[DFT (r2SCAN)] tetragonal Sc₂ZnGeN₄ (I4̄), ε_biax = +0.8% in the (110) plane: strain energy = 1.231 meV/atom, average in-plane normal stress (+ tensile, − compressive) = 1.930 GPa